We ran PBE on YCo2 [Cmcm] and found that its max. atomic moment is 1.44 Bohr magnetons, its μ0M is 0.52 T, its absolute value of the spin polarization at EF is 52 % and its FM stabilisation energy against the most favourable competing order is 9 meV per magnetic atom. Experimentally, YCo2 (amorphous) has a saturation moment per atom of 1.07 μB (per Co atom, extrapolated to 0 K).

When cubic F3FeHe [Pm-3m] is calculated with r2SCAN+U, the E_f is -2.10 eV/atom.